| Crystal | System | Functional | Remark | ε⊥^S (static, E ⊥ c) | Static k value along c at fixed strain |
|---|---|---|---|---|---|
| wurtzite Al0.67Sc0.33N with B on 8.33% of the cation sites | (0001) film at -2% biaxial strain, one quasi-random Al28Sc16B4N48 cell | DFT (LDA) | not checked against measurements | 10.53 | 16.57 |